Computed values

reaction [Hg(H2O)6]²⁺ + C5H7O2⁻ ⇌ [Hg(C5H7O2)(H2O)3]⁺ + 3 H2O in aqueous solution, ligand, in any protonation state: acetylacetonate by r2SCAN-D4/SMD//B3LYP-D4 with 12 explicit outer waters (remark: the same calculation in ωB97M-V/SMD missed its lab check; the method's mean absolute error on like measurements is 2.9 log units) => log10 K_assoc at T = 25 °C 12.4
an extra N atom in amorphous Ti35Si22N43, in one cell, at the highest saddle of the easiest endless path, with nearby atoms Si 1.81, Ti 1.93, Ti 1.95, Si 1.98 Å away, without zero-point energy by r2SCAN (remark: not checked against measurements; exchange with the host's own atoms wasn't searched, and may be easier; for H in metallic glasses such barriers are mostly above the measured ones; a learned potential made the glass) => activation energy Qp for permeation from gaseous N2 on a per-atom basis 0.22 eV, activation energy of the diffusion coefficient 1.89 eV
anatase cell of 16 TiO2 units in which scandium replaces 1 of the titanium atoms and chlorine replaces 1 of the oxygen atoms, lowest in energy of the configurations tested, no applied stress, space group Pm by LDA (remark: not checked against measurements) => calculated band gap 2.18 eV
monoclinic ZrO2 (P21/c), Ga on Zr's site next to N on O's site, charge +1, spin 1/2, on the O site with 3 Zr at a mean 2.09 Å, about C1 symmetry, nucleus: Ga with 4 O at 1.85 to 2.17 Å and 1 N at 1.93 Å, part of the defect, 1.93 Å from the atom with the most spin by DD-PBE0 on HSE06 geometries (remark: this charge is never the stable one) => ⁶⁹Ga quadrupole coupling constant -25.1 MHz, local spin population from Voronoi analysis -0.003 electrons